Simulation summary

r2SCAN gives the bcc Mo(110) / 3.5 O atoms per nm² / bcc W(110) junction (listed from the bottom up, strained by up to 0.3%, close-packed rows parallel) (remark: an idealized interface) a Bader net charge per nm² of interface, O of -4.2 e/nm².
r2SCAN gives the O-decorated interface (8.1 O/nm²) between two L1_2-phase Al$_{3}$Sc(111) crystals (listed from the bottom up, close-packed rows parallel, the two leads aligned) (remark: an idealized interface; a lower structure may exist) a Bader net charge per nm² of interface, O of -14.6 e/nm².